| crystal | space group | case | observed | method | result |
|---|---|---|---|---|---|
| SrNiIn4 | Cmcm, orthorhombic | (1 5 0)-oriented surface, nonmagnetic calculation | - | PBEsol | surface energy σ 0.8 J m-2 |
| YIrAl | P-62m, hexagonal | - | - | r²SCAN | bulk elastic modulus 128 GPa |
| NaGaW2O8 | C2/c, monoclinic | temperature: 900, bands: hse06, carriers: electrons, doping: 19 | - | strained cells' stresses (r2SCAN+U) | P-wave modulus (AMSET input) 206 GPa |
| RbZnCl3 | Cmc2_1, orthorhombic | - | - | r2SCAN+rVV10 | volume per atom 27 Å³ per atom |
| Lu2UO6 | P321, trigonal | temperature: 900, carriers: electrons, doping: 19 | - | r²SCAN | P-wave modulus (AMSET input) 206 GPa |
| CaGdO2 | R-3m | (10-17) surface | - | r²SCAN | work function φ 2.9 eV |
| InGeS3 | P-31m | - | - | HSE06 | heat of formation -0.5 eV atom⁻¹ |
| W2AlSi3 | P4mm, tetragonal | - | - | r2SCAN, for its lowest face | surface formation energy per unit area 2.24 J m-2; Φ 3.90 eV |
| CaCd2O3 | Cmcm, orthorhombic | - | - | HSE06 | computed direct band gap 2.75 eV |
| BaAu2GeS4 | I222 | - | - | Boltzmann equation in r2SCAN+rVV10 | off-diagonal share of the phonon thermal conductivity at 300 K (r2SCAN including dispersion interactions) 4.85 %; ratio of maximum to minimum directional lattice thermal conductivity at 300 K from the Boltzmann transport equation with the r2SCAN functional 3.61; lattice thermal conductivity along the least conductive direction at 300 K (BTE, r2SCAN) 0.67 W m-1 K-1; mean phonon Γ/ω (r2SCAN+vdW, 300 K) 3.3 %; lattice thermal conductivity (κxx + κyy + κzz)/3 at 300 K (r2SCAN, BTE) 1.45 W m-1 K-1 |
| sodium diselenide | P6_3/mmc, hexagonal | - | density 3.35 g/cm³ (Li2O2 type) | r2SCAN+rVV10 | density ρ 3.43 g/cm3; energy above the lowest-energy combination of other phases -12 meV per atom; atomisation energy per atom 2.90 eV atom⁻¹ |
| ZrW4O12 | P2_1/c, monoclinic | - | - | r2SCAN+rVV10 | bulk elastic modulus 164 GPa |
| CuInCr4Te8 | F-43m, cubic | - | - | HSE06 | computed band gap 0.0 eV |
| Sr3MgIn | Cmcm, orthorhombic | - | - | LDA | heat of formation -0.3 eV atom⁻¹ |
| Mo12NiSi3 | Pmmm, orthorhombic | - | - | r²SCAN | plasma frequency anisotropy ωp,mid/ωp,max along the principal axes 0.99; planar-surface αs 35 %; visible light transmittance of a film 200 nm thick 0.00 %; plasmonic quality factor −ε1/ε2 at 555 nm 0.00; 555 nm reflectivity 60 %; difference in %R between polarizations (λ = 555 nm) 2 points |
| BaGe7N10 | Pc, monoclinic | - | - | DD-RSH-CAM with spin-orbit coupling | computed Eg^dir − Eg (DD-RSH-CAM) 0.10 eV |
| Hf3SnC | Cmcm | - | - | phonons alone in r2SCAN, at 300 K | electronic mean free path ℓ at T = 300 K calculated with r²SCAN 6.2 nm |
| Ca2NdTaO6 | Pc, monoclinic | - | - | r²SCAN | volume per atom 13 Å³ per atom |
| Ir3B2 | Fdd2, orthorhombic | - | - | r²SCAN | bulk elastic modulus 296 GPa |
| ScZrOs2 | Fm-3m, cubic | (1 1 0)-oriented surface | - | r²SCAN | surface energy σ 2.5 J m-2 |
| HfRh2 | Pnma, orthorhombic | - | - | phonons alone in r2SCAN, at 300 K | electronic mean free path ℓ at T = 300 K calculated with r²SCAN 6.2 nm |
| LiAg3O4 | P2/m, monoclinic | (1 0 0)-oriented surface | - | r²SCAN | surface energy σ 0.3 J m-2 |
| Lu2WO6 | P2_12_12_1, orthorhombic | (1 2 0)-oriented surface | - | r²SCAN | surface energy σ 1.1 J m-2 |
| V2ReC | P6_3/mmc, hexagonal | (10-10)-oriented surface | - | r²SCAN | surface energy σ 2.4 J m-2 |